{"compound": "Er-Cd compound ErCd3", "space_group": "Cmcm, no. 63", "method": "r2SCAN", "average volume per atom [Å3/atom]": 22.8}